First-principles data

Crystal & Space group & Case & Theory & Result \\
\hline
FeNb2 & I4/mmm & - & MEAM (force field) & bulk modulus 177 GPa \\
Mn3Al4 & I4/mmm & Zn substituting for Mn (8-fold site), 1 in 15 & r²SCAN+rVV10 & density of states within about 0.4 eV of the Fermi level 0.510 states/eV per atom; spin polarisation near the Fermi level -40.32 %; net spin moment of the cell 42.64 μB; largest spin moment on one atom 3.509 μB \\